Calculated properties

At the rev-vdW-DF2 level, Si2Cl6* → SiCl2SiCl3* + Cl* on Ni/Si-terminated NiSi(111) with 1.9 EtCp/nm² preadsorbed (slab cell with a surface area of 1.54 nm²) (remark: the barrier may be too low, as DFT didn't follow the whole path) shows a Si-Cl separation at the saddle point for the dissociating bond of 2.52 angstrom, an abs(ν_imag) at the TS, rigid slab of 139 cm⁻¹, a net charge on the adsorbate at the saddle point (Bader partitioning) of -0.72 e and an E_ZPE(TS) − E_ZPE(IS) of -0.05 eV.